| Formula | Space group | Functional | Energy of formation [eV/atom] |
|---|---|---|---|
| Y6ScInN8 | #12 | PET-OMat-S (machine-learned potential) | -1.5 |